DFT results

melt-quenched amorphous InGaZnO₄ (quench rate 3 K/ps), O atom (bonded to 1 Ga and 3 Zn; 3.02 Å from the defect) at interstitial H (charge -1; as H on metal; nearest metals Zn at 1.6 Å, Zn at 1.9 Å, In at 2.5 Å, Zn at 2.7 Å and In at 2.8 Å) by DFT (r2SCAN) (remark: such values missed their lab check; a learned potential made the glass; usually not the lowest form at this charge; includes a lasting rearrangement of the glass) → electric quadrupole coupling constant C_Q of the O-17 nucleus -3.07 MHz, asymmetry parameter η of the electric field gradient tensor 0.60